## dissociation of adsorbed SiI3OH into adsorbed SiI3 and OH on the Si-terminated (112) surface of tetragonal MoSi2
harmonic transition-state theory on RPBE//rev-vdW-DF2 results
remark: only an estimate, as no saddle converged; further bonds break past the saddle; the reactant is unbound in this method, so this means little
base-10 logarithm of the forward reaction rate constant in s⁻¹ at 200 °C: 11.5
base-10 logarithm of the forward reaction rate constant in s⁻¹ at 300 °C: 11.8
base-10 logarithm of the forward reaction rate constant in s⁻¹ at 400 °C: 12.0

## O atom transfer from adsorbed OSiO to the Si-terminated (112) surface of tetragonal WSi2, leaving SiO*
harmonic transition-state theory on optB88-vdW//rev-vdW-DF2 results
remark: the same calculation in rev-vdW-DF2 missed its lab check on barriers; the surface itself rearranges
base-10 logarithm of the forward reaction rate constant in s⁻¹ at 200 °C: 5.3
base-10 logarithm of the forward reaction rate constant in s⁻¹ at 300 °C: 6.6
base-10 logarithm of the forward reaction rate constant in s⁻¹ at 400 °C: 7.6
log₁₀(k_−1/s⁻¹), reverse step, per site with θ = 1 for each reacting adsorbate, T = 300 °C: 11.9

## ring opening of adsorbed cyclo[BBB] to adsorbed BBB on Ru(10-15)
harmonic transition-state theory on RPBE//rev-vdW-DF2 results
base-10 logarithm of the forward reaction rate constant in s⁻¹ at 200 °C: 10.7
base-10 logarithm of the forward reaction rate constant in s⁻¹ at 300 °C: 11.2
base-10 logarithm of the forward reaction rate constant in s⁻¹ at 400 °C: 11.5
log10(k_−1/s⁻¹), reverse step, T = 300 °C: 4.1

## F-transfer step from adsorbed BH2F to the Mo(111) surface, BH2F* → BH2* + F*
harmonic transition-state theory on optB88-vdW//rev-vdW-DF2 results
remark: the same calculation in rev-vdW-DF2 missed its lab check on barriers
base-10 logarithm of the forward reaction rate constant in s⁻¹ at 200 °C: 12.1
base-10 logarithm of the forward reaction rate constant in s⁻¹ at 300 °C: 12.3
base-10 logarithm of the forward reaction rate constant in s⁻¹ at 400 °C: 12.4
log₁₀(k_−1/s⁻¹), reverse step, per site with θ = 1 for each reacting adsorbate, T = 300 °C: 5.9
log10 γ at 300 °C, γ = reaction probability per gas-surface collision: 0.0

## reaction Rh(hfac)(CO)* → Rh(hfac)* + CO* on Rh(211), hfac: hexafluoroacetylacetonate
harmonic transition-state theory on r²SCAN+rVV10//rev-vdW-DF2 results
remark: the same calculation in rev-vdW-DF2 missed its lab check on barriers; the slab's lower magnetic state isn't used
base-10 logarithm of the forward reaction rate constant in s⁻¹ at 200 °C: 11.4
base-10 logarithm of the forward reaction rate constant in s⁻¹ at 300 °C: 11.6
base-10 logarithm of the forward reaction rate constant in s⁻¹ at 400 °C: 11.8
log₁₀(k_−1/s⁻¹), reverse step, per site with θ = 1 for each reacting adsorbate, T = 300 °C: 10.6

## surface reaction Ta(CH3)3Cl2* + Al(CH3)2Cl* ⟶ Ta(CH3)3Cl* + Al(CH3)2Cl2* on the Al-terminated Al3Ta(110) slab
harmonic transition-state theory on r²SCAN+rVV10//rev-vdW-DF2 results
remark: the same calculation in rev-vdW-DF2 missed its lab check on barriers; an adsorbed state has a lower form, perhaps behind a barrier; only an estimate, as no saddle converged; further bonds break past the saddle
log10 of the forward rate coefficient in s⁻¹ per surface site at 200 °C, for unit coverages of the reactants: 1.9
log10 of the forward rate coefficient in s⁻¹ per surface site at 300 °C, for unit coverages of the reactants: 3.9
log10 of the forward rate coefficient in s⁻¹ per surface site at 400 °C, for unit coverages of the reactants: 5.2

## CH3CCHC(CH3)O(a) → CH3CCHCCH3(a) + O(a) on the Al-terminated (100) face of RuAl
harmonic transition-state theory on optB88-vdW//rev-vdW-DF2 results
remark: the same calculation in rev-vdW-DF2 missed its lab check on barriers
base-10 logarithm of the forward reaction rate constant in s⁻¹ at 200 °C: 8.9
base-10 logarithm of the forward reaction rate constant in s⁻¹ at 300 °C: 9.6
base-10 logarithm of the forward reaction rate constant in s⁻¹ at 400 °C: 10.2
log₁₀(k_−1/s⁻¹), reverse step, per site with θ = 1 for each reacting adsorbate, T = 300 °C: 3.6

## surface reaction ScI(ads) + H(ads) → Sc(ads) + HI(ads) on Al3Sc(111), Al/Sc-terminated
harmonic transition-state theory on rev-vdW-DF2 results
remark: this method missed its lab check on barriers; no saddle, and the path may rise further
log10 of the forward rate coefficient in s⁻¹ per surface site at 200 °C, for unit coverages of the reactants: -14.5
log10 of the forward rate coefficient in s⁻¹ per surface site at 300 °C, for unit coverages of the reactants: -9.4
log10 of the forward rate coefficient in s⁻¹ per surface site at 400 °C, for unit coverages of the reactants: -5.8

## reaction SiF* + H* → HF* + Si* on Ru/Si-terminated CsCl-type RuSi(110)
harmonic transition-state theory on optB88-vdW//rev-vdW-DF2 results
remark: the same calculation in rev-vdW-DF2 missed its lab check on barriers
log10 of the forward rate coefficient in s⁻¹ per surface site at 200 °C, for unit coverages of the reactants: -8.5
log10 of the forward rate coefficient in s⁻¹ per surface site at 300 °C, for unit coverages of the reactants: -4.8
log10 of the forward rate coefficient in s⁻¹ per surface site at 400 °C, for unit coverages of the reactants: -2.2
log₁₀(k_−1/s⁻¹), reverse step, per site with θ = 1 for each reacting adsorbate, T = 300 °C: 9.4

## splitting of surface-bound Zn(C2H5)(acac) into Zn(C2H5)* and acac* at Ir(111), acac: acetylacetonate
harmonic transition-state theory on rev-vdW-DF2 results
remark: this method missed its lab check on barriers
base-10 logarithm of the forward reaction rate constant in s⁻¹ at 200 °C: 9.0
base-10 logarithm of the forward reaction rate constant in s⁻¹ at 300 °C: 10.2
base-10 logarithm of the forward reaction rate constant in s⁻¹ at 400 °C: 11.0
log₁₀(k_−1/s⁻¹), reverse step, per site with θ = 1 for each reacting adsorbate, T = 300 °C: 10.2
log10 γ at 300 °C, γ = reaction probability per gas-surface collision: 0.0

## C–C bond cleavage in C2* to give 2 C* on W(110)
harmonic transition-state theory on r²SCAN+rVV10//rev-vdW-DF2 results
remark: the same calculation in rev-vdW-DF2 missed its lab check on barriers
base-10 logarithm of the forward reaction rate constant in s⁻¹ at 200 °C: -6.9
base-10 logarithm of the forward reaction rate constant in s⁻¹ at 300 °C: -3.3
base-10 logarithm of the forward reaction rate constant in s⁻¹ at 400 °C: -0.8
log₁₀(k_−1/s⁻¹), reverse step, per site with θ = 1 for each reacting adsorbate, T = 300 °C: -3.1

## cyclo[CH2CH2CH2CHCH]* → cyclo[CH2CH2CHCHCH]* + H* on Al/Ni-terminated NiAl(110)
harmonic transition-state theory on rev-vdW-DF2 results
remark: this method missed its lab check on barriers
base-10 logarithm of the forward reaction rate constant in s⁻¹ at 200 °C: 1.9
base-10 logarithm of the forward reaction rate constant in s⁻¹ at 300 °C: 3.7
base-10 logarithm of the forward reaction rate constant in s⁻¹ at 400 °C: 4.9
log₁₀(k_−1/s⁻¹), reverse step, per site with θ = 1 for each reacting adsorbate, T = 300 °C: 7.5
log10 γ at 300 °C, γ = reaction probability per gas-surface collision: -8.2

## the reaction Al(C2H5)F* → Al(C2H5)* + F* on Al/Co-terminated CoAl(110)
harmonic transition-state theory on r²SCAN+rVV10//rev-vdW-DF2 results
remark: the same calculation in rev-vdW-DF2 missed its lab check on barriers; the slab's lower magnetic state isn't used
base-10 logarithm of the forward reaction rate constant in s⁻¹ at 200 °C: 7.2
base-10 logarithm of the forward reaction rate constant in s⁻¹ at 300 °C: 8.2
base-10 logarithm of the forward reaction rate constant in s⁻¹ at 400 °C: 8.9
log₁₀(k_−1/s⁻¹), reverse step, per site with θ = 1 for each reacting adsorbate, T = 300 °C: 11.6

## surface reaction CoCl2(ads) + SiI3(ads) → CoCl(ads) + SiClI3(ads) on Co/Si-terminated CoSi(100)
harmonic transition-state theory on RPBE//rev-vdW-DF2 results
remark: only an estimate, as no saddle converged; further bonds break past the saddle
log10 of the forward rate coefficient in s⁻¹ per surface site at 200 °C, for unit coverages of the reactants: 6.1
log10 of the forward rate coefficient in s⁻¹ per surface site at 300 °C, for unit coverages of the reactants: 7.3
log10 of the forward rate coefficient in s⁻¹ per surface site at 400 °C, for unit coverages of the reactants: 8.2

## CH3CHCHC* → CH3CCHC* + H* on Al/Ir-terminated IrAl(110)
harmonic transition-state theory on rev-vdW-DF2 results
remark: this method missed its lab check on barriers
base-10 logarithm of the forward reaction rate constant in s⁻¹ at 200 °C: 4.3
base-10 logarithm of the forward reaction rate constant in s⁻¹ at 300 °C: 5.9
base-10 logarithm of the forward reaction rate constant in s⁻¹ at 400 °C: 7.0
log₁₀(k_−1/s⁻¹), reverse step, per site with θ = 1 for each reacting adsorbate, T = 300 °C: 4.1

## SiClF(a) → SiF(a) + Cl(a) on the Si-terminated (10-12) face of NbSi2
harmonic transition-state theory on rev-vdW-DF2 results
remark: this method missed its lab check on barriers
base-10 logarithm of the forward reaction rate constant in s⁻¹ at 200 °C: 10.3
base-10 logarithm of the forward reaction rate constant in s⁻¹ at 300 °C: 10.6
base-10 logarithm of the forward reaction rate constant in s⁻¹ at 400 °C: 10.9
log₁₀(k_−1/s⁻¹), reverse step, per site with θ = 1 for each reacting adsorbate, T = 300 °C: 4.3